DFT results

a-In-Ga-O (cation ratio In:Ga = 1:1), In atom (bonded to 4 O; to 5 O without the defect; 2.51 Å from the defect) at an O vacancy holding one H (charge +1; as H on metal; the missing O was bonded to 4 In; nearest metals In at 2.2 Å, In at 2.3 Å, In at 2.4 Å, In at 2.5 Å and In at 3.7 Å) | r²SCAN (remark: such values missed their lab check, which had only other elements; a learned potential made the glass) | quadrupole coupling C_Q of ¹¹⁵In 371 MHz | field-gradient asymmetry η 0.47